Computed values

With PET-OMat-S (machine-learned potential), we obtain for Mn2SeTe in Cm (remark: doubtful) a formation energy from the elements of -0.21 eV/atom.

With PET-MAD-S 1.6 (machine-learned potential), we obtain for ZrPtSi$_2$ in Pmc2$_1$, No. 26 a formation energy from the elements of -0.62 eV/atom.

With SevenNet-l3i5 (machine-learned potential), we obtain for Ta$_3$WC$_4$ in C2/m, No. 12 (ordered C2/m structure with 46% unlike-atom pairs) a formation energy from the elements of -0.41 eV/atom.

With vdW-DF, we obtain for Nb$_3$VO$_8$ in Cmmm, No. 65 (remark: not the ground state; doubtful: it includes the strain energy of another functional's geometry) a formation energy from the elements of -2.77 eV/atom.

Calculations on InGe$_2$TaO$_6$ in P4/mmm, No. 123 with MACE-MPA-0 (machine-learned potential) yield a formation energy from the elements of -1.62 eV/atom.

With PET-OMat-S (machine-learned potential), we obtain for YHg in Pm-3m a formation energy from the elements of -0.52 eV/atom.

With GGA-PBE, we obtain for SnTi3O8 in P3m1 a formation energy from the elements of -2.60 eV/atom.

With GGA-PBE, we obtain for BaCaRu$_2$O$_6$ in I$\bar{4}$2m, No. 121 a formation energy from the elements of -1.75 eV/atom.

With GGA-PBE, we obtain for Nb$_2$MnP in I$\bar{4}$, No. 82 a formation energy from the elements of -0.56 eV/atom.

With vdW-DF-cx, we obtain for Pb$_2$BiTaO$_6$ in Pmm2, No. 25 a formation energy from the elements of -1.83 eV/atom.

With GGA-PBE, we obtain for Zr2As2S in P63/mmc a formation energy from the elements of -0.89 eV/atom.

Calculations on Ba$_2$MnGe$_3$ in Fddd, No. 70 with GGA-PBE yield a formation energy from the elements of -0.37 eV/atom.